Simulation summary

a 3-atom Pt cluster on TiN(111) capped by 1 ML F occupying the N sites of the following layer (minimum-energy geometry found, adsorbate–surface reaction allowed) was studied in r2SCAN+rVV10 (remark: it reacts with the surface, and a lower structure may well be missing; an idealized termination), where its nearest-neighbor distance to a surface Ti atom equals 2.48 angstrom, its Hirshfeld net spin population N↑ − N↓ of the cluster equals 0.0 μB and its adhesion energy relative to the free cluster frozen in its supported geometry (positive = bound) equals 8.89 eV.